According to BEEF-vdW, CaZnGa2Al in I-4m2 has a density of states within about 0.2 eV of the Fermi level of 0.221 states/eV per atom, a shear modulus (Hill average) of 41.60 GPa, a Young's modulus (Hill average) of 99.71 GPa, an elastic constant C11 of 108.5 GPa, an elastic constant C12 of 21.20 GPa and an elastic constant C13 of 26.75 GPa.
At the DFT (PBEsol) level, LiAgAl2Se3Te in #1 shows a volume of 25 Å³/atom.
At the PET-OMat-S (machine-learned potential) level, AgZn2GaTe4 in #121 shows a bulk modulus of 41 GPa.
According to rev-vdW-DF2, δ-AuSn ([0001] axis strained uniaxially by +1%) (remark: without LO-TO splitting) has a highest zone-center phonon of 145 cm-1.
According to DFT (PBEsol), CoNi3Ga4Ge4 in I-42m (-2.4% uniaxial strain along [110]) has a calculated band gap of 0.0 eV.
According to DFT (PBEsol), MoNi2 in #63 has a resistivity at 300 K of 16 μΩ cm.
At the N12 level, Hg2Ge2N3As in C2 shows a formation energy of 0.4 eV/atom.
According to MACE-MPA-0 (machine-learned potential), LiAgSe in #67 has a formation energy of -0.7 eV/atom.